DFT results

r²SCAN+rVV10 run on bare wurtzite ZnO(10-10), reaction AlMe3 → AlMe2* + Me* (dissociative adsorption), 1.34 nm² cell finished: Bader charge of reacting Zn (TS) = 1.00 e, Bader charge of reacting O (TS) = -1.31 e, Bader charge of reacting Al (TS) = 2.41 e, Bader charge of reacting C (TS) = -0.34 e
r²SCAN+rVV10 run on hydroxylated α-Al₂O₃(0001) with 15.3 bridging OH per nm², reaction O-H* + O-Zn(OH)* → (O)2Zn* + H2O (condensation; following O-H* + ZnMe2 → O-ZnMe* + CH4 and then O-ZnMe* + H2O → O-Zn(OH)* + CH4; the grafted Zn is bonded to one O and two OH of the surface), 1.37 nm² cell (remark: charges from the smooth valence density) finished: Bader partial charge q of the Zn reaction center in the transition state = 1.28 e